Compound & Symmetry & System & Theory & Remark & Result \\
\hline
CuCr2IO6 & R3 & - & PBEsol+DMFT & - & computed band gap Eg 1.18 eV \\
CuMn₅Pt₆ & C2/m & - & PBEsol & not the ground state & lowest zone-centre optic mode frequency (negative when imaginary) 62.45 cm-1 \\
GeTl₂S₄ & C2/m & - & MS2 & - & density of states within about 0.2 eV of the Fermi energy 0.143 states/eV per atom \\
Mo2ZnO4 & Fd-3m & -0.75% uniaxial strain along [110] & PET-MAD-S 1.6 (machine-learned potential) & - & cell volume per atom 11.1 A^3/atom \\